Computed values

TiW4Si3C8 (space group P3m1); r2SCAN; density of states within about 0.4 eV of the Fermi level: 0.412 states/eV per atom
hexagonal Ca2Zn2GeSn (space group P-6m2); SG4; lowest optical phonon at the zone centre (negative if imaginary): -69.76 cm⁻¹
tetragonal platinum palladium antimonide PtPdSb4 (space group P4/mmm); r2SCAN; density of states within about 0.2 eV of the Fermi level: 0.286 states/eV per atom
trigonal barium manganese fluoride BaMn2F6 (space group P-31m); PBEsol; longitudinal speed of sound in a polycrystal: 4.530 km/s; transverse speed of sound in a polycrystal: 2.105 km/s; elastic Debye temperature: 278.2 K